crystal & space group & functional & result & lab value \\
\hline
BaIn2S2Se2 & Cccm & PET-OMAD-S (machine-learned potential) & modulus of rigidity (Hill average) 15.26 GPa; VRH-averaged elastic modulus E 38.92 GPa; Poisson's ratio ν$_{H}$ in the Hill approximation 0.275; polycrystalline longitudinal elastic wave velocity v$_{l}$ 3.204 km s⁻¹; shear sound speed (polycrystalline) 1.785 km s⁻¹; θ$_{D}$^el 192.2 K & - \\
HfVW2 & Cmmm & MACE-MPA-0 (machine-learned potential) & modulus of rigidity (Hill average) 71.43 GPa; VRH-averaged elastic modulus E 194.4 GPa; Poisson's ratio ν$_{H}$ in the Hill approximation 0.360; polycrystalline longitudinal elastic wave velocity v$_{l}$ 4.707 km s⁻¹; shear sound speed (polycrystalline) 2.198 km s⁻¹; θ$_{D}$^el 287.9 K & - \\
Hf$_{4}$ZrCu & P4/mmm, No. 123 & SevenNet-l3i5 (machine-learned potential) & modulus of rigidity (Hill average) 25.80 GPa; VRH-averaged elastic modulus E 71.12 GPa; single-crystal elastic constant C11 134.2 GPa; single-crystal elastic constant C12 76.95 GPa; single-crystal elastic constant C13 84.97 GPa; single-crystal elastic constant C33 115.2 GPa & - \\
ScHfIrAg & F-43m, No. 216 & MACE-MPA-0 (machine-learned potential) & modulus of rigidity (Hill average) 38.11 GPa; VRH-averaged elastic modulus E 104.9 GPa; single-crystal elastic constant C11 176.2 GPa; single-crystal elastic constant C12 123.5 GPa; single-crystal elastic constant C44 48.83 GPa; Poisson's ratio ν$_{H}$ in the Hill approximation 0.376 & - \\
Co$_{4}$PdPt$_{3}$ & I4/mmm, No. 139 & EAM (force field) & modulus of rigidity (Hill average) 66.47 GPa; VRH-averaged elastic modulus E 181.9 GPa; highest Γ-point phonon frequency of the simulation cell 266.0 cm^-1; Poisson's ratio ν$_{H}$ in the Hill approximation 0.368; polycrystalline longitudinal elastic wave velocity v$_{l}$ 4.622 km s⁻¹; shear sound speed (polycrystalline) 2.111 km s⁻¹ & - \\
HgTe & P3221 & DFT (PBEsol) & modulus of rigidity (Hill average) 14.76 GPa; VRH-averaged elastic modulus E 38.34 GPa; single-crystal elastic constant C11 47.92 GPa; single-crystal elastic constant C12 16.64 GPa; single-crystal elastic constant C13 26.03 GPa & HgTe (F-43m): shear modulus 14.6 GPa (290 K, Hill average from single-crystal stiffnesses), Young's modulus 39.4 GPa (290 K, Hill average from single-crystal stiffnesses) \\
HfWSn & I4/mmm & PET-MAD-S 1.6 (machine-learned potential) & modulus of rigidity (Hill average) 29.02 GPa; VRH-averaged elastic modulus E 81.03 GPa; single-crystal elastic constant C11 126.8 GPa; single-crystal elastic constant C12 122.5 GPa; single-crystal elastic constant C13 114.5 GPa; single-crystal elastic constant C33 267.7 GPa & - \\
Co3Pt & Pm-3m & MACE-MPA-0 (machine-learned potential) & modulus of rigidity (Hill average) 115.5 GPa; VRH-averaged elastic modulus E 294.2 GPa; single-crystal elastic constant C11 326.5 GPa; single-crystal elastic constant C12 161.0 GPa; single-crystal elastic constant C44 144.5 GPa; Poisson's ratio ν$_{H}$ in the Hill approximation 0.273 & - \\
Pt$_{4}$AgCu$_{5}$ & Pmmm, No. 47 & MACE-MPA-0 (machine-learned potential) & modulus of rigidity (Hill average) 55.51 GPa; VRH-averaged elastic modulus E 148.3 GPa; Poisson's ratio ν$_{H}$ in the Hill approximation 0.336; polycrystalline longitudinal elastic wave velocity v$_{l}$ 3.975 km s⁻¹; shear sound speed (polycrystalline) 1.977 km s⁻¹; θ$_{D}$^el 273.4 K & - \\
full-Heusler FeCo$_{2}$Sn & - & PET-OMat-S (machine-learned potential) & modulus of rigidity (Hill average) 45.54 GPa; VRH-averaged elastic modulus E 124.4 GPa; single-crystal elastic constant C11 181.4 GPa; single-crystal elastic constant C12 141.6 GPa; single-crystal elastic constant C44 78.48 GPa; Poisson's ratio ν$_{H}$ in the Hill approximation 0.366 & - \\
Tl$_{2}$At$_{3}$ & I4$_{1}$/amd, No. 141 & r2SCAN meta-GGA & modulus of rigidity (Hill average) 5.98 GPa; VRH-averaged elastic modulus E 16.20 GPa; single-crystal elastic constant C11 33.54 GPa; single-crystal elastic constant C12 16.26 GPa; single-crystal elastic constant C13 9.34 GPa; single-crystal elastic constant C33 31.89 GPa & - \\
TiNb$_{2}$Al$_{9}$ & Fmmm, No. 69 & PET-MAD-S 1.6 (machine-learned potential) & modulus of rigidity (Hill average) 95.08 GPa; VRH-averaged elastic modulus E 223.5 GPa; Poisson's ratio ν$_{H}$ in the Hill approximation 0.175; polycrystalline longitudinal elastic wave velocity v$_{l}$ 7.583 km s⁻¹; shear sound speed (polycrystalline) 4.758 km s⁻¹; θ$_{D}$^el 622.9 K & - \\